{"compound": "Pd₂Si", "space_group": "P6̄2m, no. 189", "system": "Al solute, rich limits from the elemental reference phases or the onset of spontaneous vacancy formation, neglecting secondary compound phases", "method": "r2SCAN", "remark": "this method missed its lab check", "equilibrium activation energy of diffusion by Pd vacancies, from its most stable site (Pd-rich) [eV]": 5.56, "equilibrium activation energy of diffusion by Pd vacancies, from its most stable site (Si-rich) [eV]": 1.65}